Calculated properties

According to HSE06, a nearest-neighbor W_{Hf}–Y_{Hf} pair in ZrHfO4 (Pc) (polar orthorhombic phase, Hf and Zr in alternate (001) planes, charge 0, spin 1/2, about C1 symmetry, nucleus: O with 1 W at 2.00 Å, 2 Zr at 2.15 to 2.27 Å and 1 Hf at 2.36 Å, 2.0 Å from the atom with the most spin) has a principal component of A(¹⁷O) with the smallest absolute value of 4.77 MHz, a ¹⁷O A-tensor eigenvalue of intermediate magnitude of -6.67 MHz, an oxygen-17 hyperfine interaction tensor eigenvalue farthest from zero of 7.44 MHz and a core contribution to the ¹⁷O Fermi contact term of 0.78 MHz.
At the HSE06 level, a nearest-neighbor Ga_{Al}–Si_{Al} pair in theta-Al2O3 (charge 0, spin 1/2, on the Al site with 4 O at a mean 1.77 Å and the Al site with 4 O at a mean 1.77 Å, about C1 symmetry, nucleus: O with 1 Si at 1.68 Å and 2 Al at 1.90 to 1.95 Å, 1.68 Å from the atom with the most spin) (remark: this charge is never the stable one) shows a principal component of A(¹⁷O) with the smallest absolute value of -81.5 MHz, a ¹⁷O A-tensor eigenvalue of intermediate magnitude of -82.0 MHz, an oxygen-17 hyperfine interaction tensor eigenvalue farthest from zero of -103 MHz and a core contribution to the ¹⁷O Fermi contact term of 3.97 MHz.
At the HSE06 level, a Pd_{Hf} center in monoclinic HfO2 (charge -1, spin 1/2, about C1 symmetry, nucleus: O with 3 Hf at 2.14 to 2.25 Å and 1 Pd at 2.16 Å, 2.16 Å from the atom with the most spin) shows a principal component of A(¹⁷O) with the smallest absolute value of -7.15 MHz, a ¹⁷O A-tensor eigenvalue of intermediate magnitude of -7.33 MHz, an oxygen-17 hyperfine interaction tensor eigenvalue farthest from zero of -17.3 MHz and a core contribution to the ¹⁷O Fermi contact term of 2.05 MHz.
At the HSE06 level, Hf on Ga's site next to Li on Ga's site in β-Ga2O3 (C2/m) (charge +1, spin 1, on the Ga site with 4 O at a mean 1.84 Å and the Ga site with 6 O at a mean 2.00 Å, about C1 symmetry, nucleus: O with 3 Ga at 1.86 to 2.00 Å, 4.95 Å from the atom with the most spin) shows a principal component of A(¹⁷O) with the smallest absolute value of -4.51 MHz, a ¹⁷O A-tensor eigenvalue of intermediate magnitude of -4.56 MHz, an oxygen-17 hyperfine interaction tensor eigenvalue farthest from zero of -36.0 MHz and a core contribution to the ¹⁷O Fermi contact term of 8.84 MHz.
At the HSE06 level, a Cu_{Hf} center in hafnon (HfSiO4) (charge +1, spin 2, about C1 symmetry, nucleus: O with 1 Si at 1.71 Å and 1 Hf at 2.39 Å, 2.45 Å from the atom with the most spin) (remark: a lower, rearranged state exists) shows a principal component of A(¹⁷O) with the smallest absolute value of 17.9 MHz, a ¹⁷O A-tensor eigenvalue of intermediate magnitude of 19.2 MHz, an oxygen-17 hyperfine interaction tensor eigenvalue farthest from zero of -77.6 MHz and a core contribution to the ¹⁷O Fermi contact term of 27.7 MHz.
According to HSE06, a nearest-neighbor Ge_{Zr}–V_{O} pair in m-ZrO2 (charge +1, spin 1/2, on the O site with 3 Zr at a mean 2.09 Å, about C1 symmetry, nucleus: O with 3 Zr at 2.04 to 2.21 Å, 2.81 Å from the atom with the most spin) (remark: this charge is never the stable one) has a principal component of A(¹⁷O) with the smallest absolute value of -24.2 MHz, a ¹⁷O A-tensor eigenvalue of intermediate magnitude of -24.3 MHz, an oxygen-17 hyperfine interaction tensor eigenvalue farthest from zero of -48.1 MHz and a core contribution to the ¹⁷O Fermi contact term of 6.17 MHz.
At the HSE06 level, Ni on Ti's site in anatase TiO2 (I41/amd) (charge +2, spin 1, about C2 symmetry, nucleus: O with 1 Ni at 1.84 Å and 2 Ti at 2.16 to 2.37 Å, with the most spin, mean of 2 alike) (remark: a lower, rearranged state exists) shows a principal component of A(¹⁷O) with the smallest absolute value of 30.3 MHz, a ¹⁷O A-tensor eigenvalue of intermediate magnitude of 40.8 MHz, an oxygen-17 hyperfine interaction tensor eigenvalue farthest from zero of -163 MHz and a core contribution to the ¹⁷O Fermi contact term of 60.6 MHz.
At the HSE06 level, N on O's site next to a vacancy of O in MgO (Fm-3m) (charge +2, spin 1/2, about C2 symmetry, nucleus: O with 6 Mg at 2.06 to 2.18 Å, 2.89 Å from the atom with the most spin, mean of 2 alike) shows a principal component of A(¹⁷O) with the smallest absolute value of -0.74 MHz, a ¹⁷O A-tensor eigenvalue of intermediate magnitude of -0.87 MHz, an oxygen-17 hyperfine interaction tensor eigenvalue farthest from zero of -14.4 MHz and a core contribution to the ¹⁷O Fermi contact term of 3.49 MHz.
According to HSE06, a nearest-neighbor Hf_{La}–O_{i} pair in hexagonal La2O3 (P-3m1) (charge 0, spin 1/2, about Cs symmetry, nucleus: O with 1 O at 2.13 Å and 5 La at 2.42 to 2.97 Å, with the most spin) (remark: this charge is never the stable one) has a principal component of A(¹⁷O) with the smallest absolute value of -24.8 MHz, a ¹⁷O A-tensor eigenvalue of intermediate magnitude of -24.8 MHz, an oxygen-17 hyperfine interaction tensor eigenvalue farthest from zero of -255 MHz and a core contribution to the ¹⁷O Fermi contact term of 67.2 MHz.
At the HSE06 level, Ga on Si's site next to interstitial Li in alpha-quartz SiO2 (P3221) (charge -1, spin 1/2, about C1 symmetry, nucleus: O with 1 Si at 1.57 Å and 1 Ga at 1.85 Å, 1.85 Å from the atom with the most spin) (remark: this charge is never the stable one) shows a principal component of A(¹⁷O) with the smallest absolute value of -52.1 MHz, a ¹⁷O A-tensor eigenvalue of intermediate magnitude of -52.4 MHz, an oxygen-17 hyperfine interaction tensor eigenvalue farthest from zero of -70.0 MHz and a core contribution to the ¹⁷O Fermi contact term of 3.66 MHz.
At the HSE06 level, Zr on Y's site in cubic Y2O3 (Ia-3) (charge 0, spin 1/2, on the Y site with 6 O at a mean 2.28 Å, about C3 symmetry, nucleus: O with 4 Y at 2.25 to 2.32 Å, 5.75 Å from the atom with the most spin, mean of 3 alike) shows a principal component of A(¹⁷O) with the smallest absolute value of -1.93 MHz, a ¹⁷O A-tensor eigenvalue of intermediate magnitude of -1.98 MHz, an oxygen-17 hyperfine interaction tensor eigenvalue farthest from zero of -2.70 MHz and a core contribution to the ¹⁷O Fermi contact term of 0.11 MHz.
At the HSE06 level, a Cu_{Sn} center in rutile SnO2 (charge 0, spin 3/2, about C2v symmetry, nucleus: O with 1 Cu at 1.92 Å and 2 Sn at 2.05 Å, 1.92 Å from the atom with the most spin) (remark: the ground state is unsure) shows a principal component of A(¹⁷O) with the smallest absolute value of -17.9 MHz, a ¹⁷O A-tensor eigenvalue of intermediate magnitude of -18.0 MHz, an oxygen-17 hyperfine interaction tensor eigenvalue farthest from zero of -45.9 MHz and a core contribution to the ¹⁷O Fermi contact term of 7.39 MHz.
At the HSE06 level, a Bi_{Zn} center in zincite (ZnO) (charge +2, spin 1/2, about C3v symmetry, nucleus: O with 4 Zn at 1.92 to 1.98 Å, 3.15 Å from the atom with the most spin, mean of 6 alike) shows a principal component of A(¹⁷O) with the smallest absolute value of -1.71 MHz, a ¹⁷O A-tensor eigenvalue of intermediate magnitude of -1.74 MHz, an oxygen-17 hyperfine interaction tensor eigenvalue farthest from zero of -4.27 MHz and a core contribution to the ¹⁷O Fermi contact term of 0.62 MHz.